Simulation summary

We ran rev-vdW-DF2 on the formation of HCl* and Si* from SiCl* and H* on the Si-terminated IrSi (011) facet (axis convention b < a < c) and found that its Si–Cl distance in the transition state, breaking bond is 2.74 Å, its Cl-H bond length in the transition state (forming bond) is 1.53 Å, its magnitude of the imaginary frequency at the transition state in the rigid-slab approximation is 503 cm⁻¹, its net Bader charge of the adsorbate at the transition state is 0.38 e and its ZPE(TS) − ZPE(reactant state) is -0.10 eV.